Computed values

r2SCAN meta-GGA run on Mg₃B₄ [P6/mmm, no. 191] finished: ΔHf = -0.12 eV/atom
r2SCAN meta-GGA run on USrRa₂O₆ [I4/m, no. 87] finished: ΔHf = -3.28 eV/atom